{"compound": "NaCrP₂S₇", "space_group": "#5", "method": "r2SCAN meta-GGA", "closest P–S contact distance [Å]": 2.02, "closest Cr–S contact distance [Å]": 2.41, "closest Na–S contact distance [Å]": 3.08}
{"compound": "CaMg₈Ga₄", "space_group": "#139", "method": "r2SCAN meta-GGA", "shortest Ga–Ga bond length [Å]": 2.84, "closest Mg–Ga contact distance [Å]": 2.85, "shortest Mg–Mg bond length [Å]": 2.95, "closest Ca–Mg contact distance [Å]": 3.41}
{"compound": "Rb₃FeS₃", "space_group": "#64", "method": "r²SCAN+rVV10", "closest Fe–S contact distance [Å]": 2.25, "closest Rb–S contact distance [Å]": 3.21}
{"compound": "YBiFe2O6", "space_group": "R3", "method": "r²SCAN+U", "closest Fe–O contact distance [Å]": 1.95, "closest Y–O contact distance [Å]": 2.28, "closest Bi–O contact distance [Å]": 2.35}
{"compound": "Ba6Mn5O15", "space_group": "R32", "method": "r²SCAN+U", "closest Mn–O contact distance [Å]": 1.84, "closest Ba–O contact distance [Å]": 2.61}
{"compound": "Mn₂Ni₅Zn₂", "space_group": "#12", "method": "r2SCAN meta-GGA", "shortest Ni–Ni bond length [Å]": 2.44, "closest Ni–Zn contact distance [Å]": 2.45, "closest Mn–Ni contact distance [Å]": 2.48}
{"compound": "Mg₂Pt₅Au", "space_group": "#55", "method": "r2SCAN meta-GGA", "closest Mg–Pt contact distance [Å]": 2.75, "shortest Pt–Pt bond length [Å]": 2.78, "closest Pt–Au contact distance [Å]": 2.79}
{"compound": "C₂₀H₂₈N₄NiO₁₄", "space_group": "#2", "method": "r²SCAN+rVV10", "closest H–O contact distance [Å]": 0.98, "closest N–H contact distance [Å]": 1.02, "closest H–C contact distance [Å]": 1.08, "closest C–O contact distance [Å]": 1.25, "closest N–C contact distance [Å]": 1.33, "shortest C–C bond length [Å]": 1.36}
{"compound": "Mg2SnF6", "space_group": "P-31m", "method": "r2SCAN meta-GGA", "closest Mg–F contact distance [Å]": 1.99, "closest Sn–F contact distance [Å]": 2.43}
{"compound": "Ti₄AuC₂Sb", "space_group": "#187", "method": "r2SCAN meta-GGA", "closest Ti–C contact distance [Å]": 2.14, "closest Ti–Au contact distance [Å]": 2.85, "closest Ti–Sb contact distance [Å]": 2.89}
{"compound": "TlMnPuBr₆", "space_group": "#163", "method": "r²SCAN+U", "closest Mn–Br contact distance [Å]": 2.72, "closest Pu–Br contact distance [Å]": 2.89, "closest Tl–Br contact distance [Å]": 3.32}
{"compound": "Mg₁₄MnVO₁₆", "space_group": "#123", "method": "r²SCAN+U", "closest Mg–O contact distance [Å]": 2.06, "closest Mn–O contact distance [Å]": 2.12, "closest V–O contact distance [Å]": 2.12}
{"compound": "ScHf2Zr5", "space_group": "I4/mmm", "method": "r2SCAN meta-GGA", "closest Hf–Zr contact distance [Å]": 3.19, "closest Sc–Zr contact distance [Å]": 3.19, "shortest Zr–Zr bond length [Å]": 3.19}
{"compound": "NbIrSi", "space_group": "Pnma", "method": "r2SCAN meta-GGA", "closest Ir–Si contact distance [Å]": 2.40, "closest Nb–Si contact distance [Å]": 2.68}
{"compound": "UFeB4", "space_group": "Pbam", "method": "r2SCAN meta-GGA", "shortest B–B bond length [Å]": 1.69, "closest Fe–B contact distance [Å]": 2.22, "closest U–B contact distance [Å]": 2.59}
{"compound": "Ra2Fe2OSe2F2", "space_group": "I4/mmm", "method": "r2SCAN meta-GGA", "closest Fe–O contact distance [Å]": 2.11, "closest Ra–F contact distance [Å]": 2.70, "closest Fe–Se contact distance [Å]": 2.73}
{"compound": "VCrFeSi", "space_group": "#216", "method": "r2SCAN meta-GGA", "closest Cr–Si contact distance [Å]": 2.45, "closest V–Cr contact distance [Å]": 2.45, "closest V–Fe contact distance [Å]": 2.45}
{"compound": "Ni₂InO₄", "space_group": "#227", "method": "r²SCAN+U", "closest Ni–O contact distance [Å]": 2.02, "closest In–O contact distance [Å]": 2.06}
{"compound": "AlOF", "space_group": "#59", "method": "r²SCAN+rVV10", "closest Al–F contact distance [Å]": 1.83, "closest Al–O contact distance [Å]": 1.85}
{"compound": "TiW₅Cr₆", "space_group": "#71", "method": "r2SCAN meta-GGA", "closest W–Cr contact distance [Å]": 2.60, "closest Ti–Cr contact distance [Å]": 2.62}
{"compound": "NaYPuBr6", "space_group": "P-31c", "method": "r²SCAN+U", "closest Y–Br contact distance [Å]": 2.81, "closest Pu–Br contact distance [Å]": 3.01, "closest Na–Br contact distance [Å]": 3.03}
{"compound": "Co2AgSn4", "space_group": "R-3m", "method": "r2SCAN meta-GGA", "closest Co–Sn contact distance [Å]": 2.59, "closest Co–Ag contact distance [Å]": 2.71}
{"compound": "FeIr₂", "space_group": "#141", "method": "r2SCAN meta-GGA", "closest Fe–Ir contact distance [Å]": 2.64}
{"compound": "La₃IrSn₃Ge₂", "space_group": "#189", "method": "r2SCAN meta-GGA", "closest Ir–Sn contact distance [Å]": 2.84, "closest Sn–Ge contact distance [Å]": 3.04, "closest La–Ir contact distance [Å]": 3.13}
{"compound": "Mg₆Bi₂PN", "space_group": "#225", "method": "r2SCAN meta-GGA", "closest Mg–N contact distance [Å]": 2.13, "closest Mg–P contact distance [Å]": 2.50, "closest Mg–Bi contact distance [Å]": 3.28}
{"compound": "K₃AuPb₄", "space_group": "#59", "method": "r2SCAN meta-GGA", "closest Au–Pb contact distance [Å]": 2.90, "closest K–Au contact distance [Å]": 3.32}
{"compound": "Pd8Pt2Al", "space_group": "C2/m", "method": "r2SCAN meta-GGA", "closest Pd–Al contact distance [Å]": 2.68, "shortest Pd–Pd bond length [Å]": 2.68, "shortest Pt–Pt bond length [Å]": 2.75}
{"compound": "CsBa₂I₅", "space_group": "#71", "method": "r²SCAN+rVV10", "closest Ba–I contact distance [Å]": 3.33, "closest Cs–I contact distance [Å]": 4.16}
{"compound": "MgCoAs₂O₇", "space_group": "#14", "method": "r²SCAN+U", "closest As–O contact distance [Å]": 1.65, "closest Co–O contact distance [Å]": 1.98, "closest Mg–O contact distance [Å]": 2.05}
{"compound": "BaZnGa₂Al", "space_group": "#119", "method": "r2SCAN meta-GGA", "closest Ga–Al contact distance [Å]": 2.66, "closest Zn–Ga contact distance [Å]": 2.66, "closest Ba–Ga contact distance [Å]": 3.42}
{"compound": "YScNpO₆", "space_group": "#163", "method": "r²SCAN+U", "closest Np–O contact distance [Å]": 2.06, "closest Sc–O contact distance [Å]": 2.11, "closest Y–O contact distance [Å]": 2.31}
{"compound": "VRh₄Pt", "space_group": "#65", "method": "r2SCAN meta-GGA", "closest V–Rh contact distance [Å]": 2.62, "closest Rh–Pt contact distance [Å]": 2.64, "shortest Rh–Rh bond length [Å]": 2.67}